{"compound": "H-H bond scission in adsorbed H2 to give 2 H* on Ru(0001) precovered by 7.9 H nm⁻²", "system": "surface cell area 1.02 nm²", "method": "rev-vdW-DF2", "remark": "this method missed its lab check on clean surfaces' barriers", "energy barrier for the surface reaction from the adsorbed initial state [eV]": 0.14, "reverse activation energy relative to the separately adsorbed products [eV]": 0.80, "TS energy vs. gas-phase reactant [eV]": -0.39, "transition-state destabilization relative to the clean surface, both energies referenced to the gas (positive = less stable) [eV]": 0.10}
{"compound": "porous organosilicate glass (SiCOH) with two methyl groups to three Si (modelled as Si27C18O45H54)", "system": "one Ne atom, at one cell's bottleneck, centred 2.89 Å from the nearest atom of the undisturbed glass, closest contact Ne to O 2.94 Å", "method": "r2SCAN+rVV10", "remark": "the glass is a bond-switching model; a lower path may be missing", "jump length across the barrier [Å]": 2.3, "maximum net displacement of a glass atom in the jump over the barrier [Å]": 0.0, "barrier height of that single hop above the higher of its two minima, at coarser numerical settings [eV]": 0.00, "diffusion barrier of that individual hop from its more stable site, with coarser settings [eV]": 0.02}
{"compound": "GaN(0001) having three Ga–NH2 and one Ga–NH3 per four top-layer Ga atoms, with 2.9 Ga–NH2 per nm² then converted to Ga–F", "system": "1.05 nm² surface cell", "method": "r2SCAN+rVV10", "remark": "from a provisional projection; the polar slab has an unscreened field", "average Ga-N back-bond ICOHP before surface modification (bonds that stay intact, surface Ga that receives 1 added F) [eV]": -5.63, "mean ICOHP per intact Ga–N back bond in the modified surface, surface Ga carrying 1 added F [eV]": -5.90}
{"compound": "one Mg adatom on unsupported graphene with a tri-vacancy", "method": "HSE06+rVV10 on r2SCAN+rVV10 geometries", "remark": "the same calculation in r2SCAN+rVV10 missed its lab check", "binding energy at the most stable site, relative to the free atom (positive = bound) [eV]": 3.13, "relative energy of the permeation transition state (reference: isolated atom) [eV]": -2.75, "ΔE at the most stable site, relative to an adatom on the defect-free sheet [eV]": -2.96, "transition-state energy of through-layer migration, adatom on the pristine layer as reference [eV]": -2.57}
{"compound": "B2 LaIn", "system": "crystal structure from r2SCAN", "method": "r2SCAN + Boltzmann transport with a constant mean free path", "remark": "not checked against measurements; the lattice has imaginary phonons at 295 K in one or more functionals", "transverse orbital magnetoresistance ratio averaged over three axes for field times mean free path of 100 T nm [%]": 0.58, "transverse orbital magnetoresistance ratio averaged over three axes for field times mean free path of 1000 T nm [%]": 28, "relative resistivity change from orbital motion in a longitudinal magnetic field, averaged over three axes at Bℓ = 100 T nm [%]": 0.13, "relative resistivity change from orbital motion in a longitudinal magnetic field, averaged over three axes at Bℓ = 1000 T nm [%]": 3.2}
{"compound": "isolated neutral Ne–P diatomic system", "system": "lowest-energy electronic solution found", "method": "scalar-relativistic r2SCAN", "highest occupied molecular orbital energy at a separation of 0.35 Å [eV]": -4.50, "highest occupied molecular orbital energy at a separation of 0.4 Å [eV]": -4.51, "highest occupied molecular orbital energy at a separation of 0.45 Å [eV]": -4.51, "highest occupied molecular orbital energy at a separation of 0.5 Å [eV]": -4.57, "highest occupied molecular orbital energy at a separation of 0.6 Å [eV]": -4.93, "highest occupied molecular orbital energy at a separation of 0.7 Å [eV]": -3.91}
{"compound": "amorphous Si3N4, surface groups: 4.3 NH2/nm² + 4.3 NH/nm²", "system": "reaction [C2H3O2]* + Ru(EtCp)2 → EtCp* + [C2H3O2]Ru(EtCp) (Ru(EtCp)2 = bis(ethylcyclopentadienyl)ruthenium) at a full inhibitor layer of acetic acid (bound by AcOH + NH2* → C2H3O2* + NH3; 4.3 per nm²), supercell area 1.16 nm², p_gas = 10 Pa", "method": "transition-state theory on r2SCAN+rVV10", "remark": "not checked against measurements; from a constrained structure, not a true saddle; its edge-sharing tetrahedra may be unusually reactive; one patch of a glass that a learned potential made; the slab has a lower form; with estimated vibrations", "log10 of the prefactor of the reaction from the adsorbed state in s⁻¹ at 250 °C": 12.9, "log10 of the forward rate constant from the adsorbed state (s⁻¹) at 250 °C": -43.7}
{"compound": "otherwise unpassivated In0.5Ga0.5As(110) surface", "system": "reaction CH3* + H* → CH4(g) (recombinative desorption) at two bonded surface atoms (Ga-CH3 and As-H), 1.46 nm² surface cell", "method": "transition-state theory on ωB97M-V//r2SCAN+rVV10", "remark": "r2SCAN+rVV10 missed its lab check on barriers; a higher saddle may lie on the way; one random arrangement of the alloy", "log10 of the rate coefficient for crossing the barrier, in s⁻¹, at 400 °C": 0.1, "log10 of the rate coefficient for crossing the barrier, in s⁻¹, at 550 °C": 2.5, "log10 of the rate coefficient for crossing the barrier, in s⁻¹, at 700 °C": 4.1}